orthorhombic Ba₃Pt₄As₄ (Immm, no. 71) by r2SCAN → ΔEf -0.99 eV atom⁻¹
triclinic CaCu₂V₂O₈ (P-1, no. 2) by r2SCAN+U → ΔEf -2.09 eV atom⁻¹